Simulation summary

* bare hexagonal La2O3(0001), Si atom (in ClH2Si; bonded to 2 H and Cl, and to O of the surface) of reacted SiH2Cl2 (split into ClH2Si (on La and O) and Cl (on La)), coverage 0.83 per nm²: PBEsol ΔSCF on r²SCAN+rVV10 geometries (remark: not checked against measurements; other products may be lower; a little less sure, as it converged slowly) Si 2p3/2 core-level shift (CLS) referenced to Si with 2 H and 2 Cl neighbors in the free SiH<sub>2</sub>Cl<sub>2</sub> molecule -2.42 eV
* oxidative attack of aqueous H<sub>2</sub>O<sub>2</sub>, together with HCl, on the Si–Ge bond of the SiGe model cluster Si(GeH<sub>3</sub>)<sub>3</sub>-GeH<sub>3</sub>, +3 explicit H2O, [preassociated etchant] = 1 M, one-step oxidation: ωB97M-V/SMD//B3LYP-D4 (remark: this method missed its lab check) electronic energy ΔE of the prereaction complex referenced to the free reactants -24.8 kJ/mol, product complex (PC) electronic energy relative to infinitely separated reactants -445.3 kJ/mol
* •Ga≡N3 defect near the interface of SiO<sub>2</sub> on polar-face Al<sub>0.25</sub>Ga<sub>0.75</sub>N, 0.6 Å into the Al0.25Ga0.75N from interface 1, the metal face, (0001), of Al0.25Ga0.75N against SiO2, total charge 0, reaction: among the atoms of Ga-H + H′2, a step that breaks Ga-H and H-H and forms Ga-O and H-H: HSE06 (remark: one path at one site in one model; a more direct path may be much lower; the H2 is bound to the site; not checked against measurements) E<sub>TS</sub> − E<sub>IS</sub> 0.64 eV
* reaction Ir(CH2CHCH2)(CO)3(g) + 17/4 O2(g) → Ir(s) + 3 CO2(g) + 3 CO(g) + 5/2 H2O(g): r²SCAN+rVV10//rev-vdW-DF2 (remark: this method missed its lab check, putting depositions too far uphill) ΔE<sub>el</sub> for the reaction -15.82 eV, reaction free energy at 200 °C with each gas at 1 bar -17.87 eV, reaction free energy at 300 °C with each gas at 1 bar -18.28 eV, reaction free energy at 400 °C with each gas at 1 bar -18.70 eV
* near-interface H_i at the Al<sub>0.25</sub>Ga<sub>0.75</sub>N(0001)/Al<sub>2</sub>O<sub>3</sub> interface, 5.0 Å into the Al0.25Ga0.75N from interface 2, the N face, (000-1), of Al0.25Ga0.75N against Al2O3, bonded to 1 N at charge +1, bonded to 1 Al + 2 Ga at charge -1: TASK (remark: one site in one model; the same calculation in HSE06 missed its lab check) thermodynamic charge transition level ε(+1/-1) referenced to the Al<sub>0.25</sub>Ga<sub>0.75</sub>N valence band maximum 2.54 eV
* hydroxylated beta-Ga<sub>2</sub>O<sub>3</sub> (010) surface with 5.8 terminal and 5.8 bridging OH groups per square nanometre, reaction O-GaMe2* + O → O-GaOMe* + Me (ligand's substitution by a radical; following O-H* + GaMe3 → O-GaMe2* + CH4; the grafted Ga is bonded to one O and one OH of the surface), 1.37 nm² supercell: RPBE//r²SCAN+rVV10 (remark: not checked against measurements; a lower path may exist) energy barrier measured from the adsorbed state 0.36 eV, saddle-point energy relative to the separated reactants 0.06 eV, barrier for the back reaction of the adsorbed products 1.88 eV
* TaBr<sub>5</sub>* → TaBr<sub>4</sub>* + Br* step on Si-terminated TaSi<sub>2</sub>(10-12) at a N(CH<sub>3</sub>)<sub>2</sub> precoverage of 3.9 nm⁻², supercell area of 1.53 nm²: r²SCAN+rVV10//rev-vdW-DF2 (remark: the same calculation in rev-vdW-DF2 missed its lab check on clean surfaces' barriers; it may split as it lands; the surface itself rearranges) activation barrier relative to the adsorbed reactant 0.40 eV
* Al<sub>0.5</sub>Ga<sub>0.5</sub>N(0001) covered with H, reaction H* + H* → H2(g) (recombinative desorption) at two neighbouring top atoms (Ga-H and Ga-H), H on 75% of the outermost-layer atoms, 1.02 nm² cell: r²SCAN+rVV10 (remark: one random arrangement of the alloy) Δμ<sub>z</sub> per cell at the TS relative to the surface before reaction (z along the outward normal) 0.09 e Å, outward dipole of the supercell after the reaction and removal of any gaseous by-product, minus that of the pre-reaction surface 0.06 e Å
* interstitial oxygen impurity just beneath the (111) face of palladium, O coverage 10.1 atoms/nm² (6 per cell), most weakly bound atom at its most stable subsurface site within 2.15 Å of the surface, the rest staying adsorbed: BEEF-vdW on rescaled rev-vdW-DF2 geometries (remark: the same calculation in rev-vdW-DF2 missed its lab check on pure metals; a host atom moved far off its site; metastable, as a structure with a displaced host atom lies lower) E<sub>rel</sub> with respect to O_ads -0.26 eV
* amorphous HfO<sub>2</sub> with 2 F substituted for each O at 7.5 per nm², from the bare surface, recoil ejection of HfF from the surface, entire HfF fragment knocked perpendicularly away from the surface, initially held by 6 Hf–F bonds with its Hf atom 1.82 Å lower than the highest atom, lateral cell area 1.19 nm², 0 K: r²SCAN molecular dynamics (remark: not checked against measurements; a learned potential made the glass) outward translational energy of desorbed HfF<sub>4</sub> (estimated, 11.56 eV recoil) 2.88 eV, outward translational energy of desorbed HfF<sub>4</sub> (estimated, 19.27 eV recoil) 9.20 eV, outward translational energy of desorbed HfF<sub>4</sub> (estimated, 32.11 eV recoil) 18.78 eV
* amorphous Al<sub>2</sub>O<sub>3</sub> with an OH coverage of 7.2 nm⁻², etch step *Al + *OH + HI(g) → *Al-I + H2O(g) (HI turning OH into H2O), 1.11 nm² supercell: r²SCAN+rVV10 (remark: one patch of a glass that a learned potential made; other bonds change too; the saddle covers only a later part of the step; the surface is metastable, as it has a lower form) r(Al-I) at the TS, bond formed 3.16 Å, r(O-H) at the TS, bond formed 0.98 Å, interatomic I-H distance in the activated complex (bond cleaved by the reaction) 2.51 Å, interatomic O-Al distance in the activated complex (bond cleaved by the reaction) 1.87 Å, ν<sub>imag</sub> of the transition state (lower bound) 18 cm⁻¹
* CaF2 (space group Fm-3m), Y on Ca's site next to interstitial H, charge 0, atom: F with 3 Ca at 2.26 to 2.40 Å and 1 Y at 2.28 Å, 2.3 Å from the defect: r²SCAN ΔSCF (remark: such values missed their lab check, which had only other elements) F 1s core-level shift relative to the perfect crystal 0.29 eV, F 1s initial-state CLS vs. defect-free bulk 0.43 eV, final-state term of the F 1s CLS (referenced to the defect-free bulk) -0.14 eV
* 4H-carborundum (space group P6<sub>3</sub>mc, no. 186), interstitial carbon adjacent to a scandium substitutional on silicon, 4H polytype, charge state -1, Si site: 4 C neighbours at 1.88–1.89 Å, C site: 4 Si neighbours at 1.89 Å: r²SCAN Bader effective charge of an individual C atom at a distance of 1.1 Å from the defect center -1.22 e, Bader effective charge of an individual C atom at a distance of 1.5 Å from the defect center -1.48 e, q<sub>Bader</sub>(C) averaged over 2 atoms 2.3 Å from the defect center -2.64 e, Bader effective charge of an individual Si atom at a distance of 2.7 Å from the defect center 2.73 e, Bader effective charge of an individual Si atom at a distance of 2.8 Å from the defect center 2.76 e, q<sub>Bader</sub>(Si) averaged over 2 atoms 2.9 Å from the defect center 2.74 e
* zinc-blende SiGe (space group F-43m), interstitial vanadium (V, which isn't a vacancy), an ordered alloy, charge 0, spin 1/2, about C3v symmetry, nucleus: Si with 4 Ge at 2.40 Å, 9.93 Å from the atom with the most spin, mean of 3 alike: PBEsol on HSE06 geometries (remark: the ground state is unsure; the isotropic part lacks core polarization) Si-29 contact hyperfine constant 3.35 MHz, anisotropic part b of the silicon-29 hyperfine interaction (where A∥ = a + 2b) -0.32 MHz
* gaseous Ta(NEt)Cl3, name: trichloro(ethylimido)tantalum: CCSD(T)//ωB97X-D3(BJ) (remark: not checked against measurements) vertical ionization energy 10.02 eV, adiabatic ionisation energy 9.44 eV, EA_vert 0.63 eV, adiabatic electron affinity (EA_a) 1.11 eV, vertical detachment energy of the anion 1.64 eV
* amorphous SiO<sub>2</sub> with a surface OH density of 4.1 nm⁻², reaction (O)2ZrCl2* + H2O → (O)2ZrCl(OH)* + HCl (co-reactant's ligand exchange; following O-H* + ZrCl4 → O-ZrCl3* + HCl and then O-H* + O-ZrCl3* → (O)2ZrCl2* + HCl; the grafted Zr is bonded to two O and one OH of the surface), cell area 1.45 nm²: r²SCAN+rVV10 (remark: one patch of a glass that a learned potential made) highest occupied level of the slab relative to the vacuum level before the reaction -8.46 eV, lowest unoccupied orbital energy of the unreacted slab on the vacuum scale -2.91 eV, Δμ<sub>z</sub> per cell at the TS relative to the surface before reaction (z along the outward normal) -0.15 e Å
* the reaction SiCl4* → SiCl3* + Cl* on Si-terminated tetragonal MoSi2(112) precovered with 6.5 Br per nm², 1.24 nm² cell: optB88-vdW//rev-vdW-DF2 (remark: the same calculation in rev-vdW-DF2 missed its lab check on clean surfaces' barriers; the layer has a lower arrangement that the search missed; the surface itself rearranges; the layer rearranges into a higher form than its reference, and a lower one may exist; it binds differently on the clean surface) transition-state destabilization relative to the clean surface, both energies referenced to the gas (positive = less stable) 0.92 eV
* short-circuited RuO<sub>2</sub>(100)/Hf<sub>0.5</sub>Zr<sub>0.5</sub>O<sub>2</sub>(001)/RuO<sub>2</sub>(100) capacitor with a polar Pca2_1 film and O-terminated electrodes, 8 cation planes thick, ordered alloy, rutile RuO2 strained to fit the film, abrupt single-domain model, polarization counted from cubic fluorite, with 1 O added for each outermost cation at its top interface, polarized toward the top interface: r²SCAN+rVV10 (remark: not checked against measurements; carriers spilled into the film in r2SCAN+rVV10, so barriers and fields reflect a pinned band edge, not the interface) out-of-plane E-field in the film (negative if depolarizing) 8.6 MV/cm
* gas-phase abstraction Ir(Me-amd)(CO)<sub>2</sub> + OH → Ir(CH<sub>3</sub>NC(CH<sub>2</sub>)NCH<sub>3</sub>)(CO)<sub>2</sub> + H<sub>2</sub>O, Me-amd: N,N'-dimethylacetamidinate: ωB97M-V//ωB97X-D3(BJ) transmission coefficient κ (Eckart tunneling, highest TS, 100 °C) 1, transmission coefficient κ (Eckart tunneling, highest TS, 200 °C) 1, transmission coefficient κ (Eckart tunneling, highest TS, 300 °C) 1, transmission coefficient κ (Eckart tunneling, highest TS, 400 °C) 1
* amorphous multicomponent oxide with In, Ga and Zn cations in a mole ratio of 4:1:1, Ga atom (bonded to 4 O; to 5 O without the defect; 2.17 Å from the defect) at an O vacancy (charge +2; the missing O was bonded to 2 In and 1 Ga; nearest metals Ga at 2.2 Å, In at 2.3 Å, In at 2.4 Å, Zn at 3.0 Å and In at 3.0 Å): HSE06 on r²SCAN geometries (remark: such values missed their lab check; a learned potential made the glass; includes a lasting rearrangement of the glass) C_Q(⁷¹Ga) -12.5 MHz
* HCOOH* → CHOH* + O* on Mo(321) precovered with 1.2 C<sub>6</sub>H<sub>6</sub>/nm², supercell area of 1.67 nm²: optB88-vdW//rev-vdW-DF2 (remark: the same calculation in rev-vdW-DF2 missed its lab check on clean surfaces' barriers; the clean surface's cell may differ in width) transition-state destabilization relative to the clean surface, both energies referenced to the gas (positive = less stable) 0.02 eV
* gaseous PtCl2(tmeda), name: dichloro(tetramethylethylenediamine)platinum: binary-encounter-Bethe (BEB) theory on G0W0 levels//ωB97X-D3(BJ) (remark: not checked against measurements) electron-impact TICS at 8 eV 0.00336 Å², electron-impact TICS at 10 eV 1.41 Å², electron-impact TICS at 12 eV 3.85 Å², electron-impact TICS at 15 eV 8.19 Å², electron-impact TICS at 20 eV 16.2 Å², electron-impact TICS at 30 eV 27.7 Å²
* amorphous In-Ga-Zn oxide (In:Ga:Zn = 10:1:1), In atom (bonded to 5 O; 2.98 Å from the defect) at an O vacancy holding two H (charge 0; as two H on metals; the missing O was bonded to 2 In and 1 Ga; nearest metals In at 1.8 Å, In at 2.1 Å, Ga at 2.9 Å, In at 3.2 Å and In at 3.5 Å): LAK on r²SCAN geometries (remark: such values missed their lab check, which had only other elements; a learned potential made the glass) indium-115 quadrupolar coupling C_Q 232 MHz
* amorphous multicomponent oxide with In, Ga and Zn cations in a mole ratio of 1:1:4, In atom (neighbours O at 2.15, 2.19, 2.19, 2.24 and 2.38 Å; H at 1.85 Å; nearest metal Ga at 3.10 Å; 1.85 Å from the defect) at an O vacancy holding one H (charge -1; as H on metal; the missing O was bonded to 1 In and 2 Zn; nearest metals Zn at 1.6 Å, Zn at 1.8 Å, In at 1.8 Å, Zn at 2.8 Å and In at 2.9 Å): HSE06 ΔSCF on r²SCAN geometries (remark: not checked against measurements; a learned potential made the glass; metals trap two of the electrons, and in HSE06 such forms are almost never as stable as charge +1; without the cell's charged background, about 0.2 eV higher per unit of positive charge) In 3d chemical shift in binding energy, referenced to the average of all In sites in the defect-free film -0.13 eV
* gaseous YI3, name: yttrium triiodide: binary-encounter-Bethe (BEB) theory on G0W0 levels//ωB97X-D3(BJ) (remark: not checked against measurements) Maxwellian EII rate coefficient at kT_e = 2 eV 1.2e-15 m³/s, Maxwellian EII rate coefficient at kT_e = 3 eV 8.7e-15 m³/s, Maxwellian EII rate coefficient at kT_e = 5 eV 4.8e-14 m³/s, Maxwellian EII rate coefficient at kT_e = 10 eV 2e-13 m³/s
* ordered Hf<sub>0.5</sub>Zr<sub>0.5</sub>O<sub>2</sub> (space group Pc, no. 7), interstitial hydrogen atom adjacent to an aluminum substitutional on zirconium, polar orthorhombic phase, Hf and Zr in alternate (001) planes, charge -1, spin 1/2, about C1 symmetry, nucleus: H with 1 O at 0.98 Å and 1 Hf at 2.40 Å, part of the defect, 2.73 Å from the atom with the most spin: PBEsol on HSE06 geometries (remark: this charge is never the stable one) ¹H isotropic hyperfine coupling constant 15.3 MHz, ¹H anisotropic hyperfine constant b (A∥ = a + 2b) 1.62 MHz, Voronoi spin population of the atom 0.009 electrons
* reaction intermediate for cleavage of the Sc–N bond in Sc(OH)F(H<sub>2</sub>O)-NHSc(OH)<sub>2</sub>(H<sub>2</sub>O) (ScN cluster model) by HCl in aqueous solution, 3 further explicit waters, etchant at 1 mol/L, its parts already together, a path on which the metal first binds the new group; at this point: with the bond whole and a new group other than water on the metal: B3LYP-D4/C-PCM distance between the central Sc and the leaving N 2.204 Å, d(Sc–Cl) of the new bond 2.539 Å, angle subtended at the central atom by the added group and the leaving group 161 °
* TaN (tantalum(III) nitride) (space group P-6m2, no. 187), (10-11) facet, WC prototype, asymmetric slab 17.2 Å thick, relaxed (1×1) cell, interplanar gap at the cut 1.59 Å, Ta and N terminations, Ta site 1.85 Å beneath the outermost atom of the Ta-terminated surface: r²SCAN (remark: r2SCAN probably overstates the clean faces' magnetism) outward relaxation relative to the bulk-terminated position 0.00 Å, in-plane shift Δr<sub>∥</sub> from the bulk lattice site 0.00 Å, Bader charge 1.66 e, minimum Ta-N distance 2.182 Å, atomic magnetic moment 0.04 μB
* amorphous multicomponent oxide with In, Ga and Zn cations in a mole ratio of 1:1:2, H atom (of a hydroxyl; nearest O at 0.989 and 1.68 Å; its O has Zn at 1.99 Å (which has 4 O), Zn at 2.14 Å (5 O), In at 2.26 Å (5 O)) at interstitial H (charge -1; as a hydroxyl; nearest metals Zn at 2.5 Å, Zn at 2.6 Å, Zn at 2.6 Å, Zn at 2.6 Å and In at 2.7 Å): HSE06 on r²SCAN geometries (remark: such values missed their lab check, which had only other elements; a learned potential made the glass; it may ionize in a larger cell; metals trap two of the electrons, and in HSE06 such forms are almost never as stable as charge +1; includes a lasting rearrangement of the glass) nuclear quadrupole coupling constant C_Q of ²H 0.216 MHz, asymmetry η<sub>Q</sub> of the quadrupole coupling tensor 0.04
* one F atom replacing one O atom in amorphous In-Ga-Zn oxide (In:Ga:Zn atomic ratio 4:2:3), in place of an O atom that had three In nearest neighbors at 2.05, 2.10 and 2.11 Å: HSE06 (remark: a learned potential made the glass; not checked against measurements; one site in one model) Fermi level, counted upwards from the conduction band minimum, at which the ion takes two electrons and parts into a neutral O vacancy and a distant ion (charge +1) 0.52 eV
* P21/c monoclinic phase of Hf<sub>0.25</sub>Zr<sub>0.75</sub>O<sub>2</sub> with Mg dopants at 3.12% of cation sites and charge-neutralizing O vacancies at 1.56% of sites, zero pressure, one Zr<sub>24</sub>Hf<sub>7</sub>MgO<sub>63</sub> SQS: r²SCAN+rVV10 effective coordination number (ECN) of Mg 5.8, average bond length of Mg 2.122 Å, effective coordination number (ECN) of Zr 6.6, average bond length of Zr 2.136 Å, effective coordination number (ECN) of Hf 6.8, average bond length of Hf 2.130 Å
* bare WC(0001), ending in W, ordered monolayer of the phosphonic acid C6H7O3P (R-PO(OH)2 → RPO3H* + ½ H2, R = phenyl): BEEF-vdW on rev-vdW-DF2 geometries (remark: this kind of calculation missed its lab check) most favourable monolayer density in terms of energy per molecule (of 3.42, 3.9 and 4.55) 4.55 molecules/nm²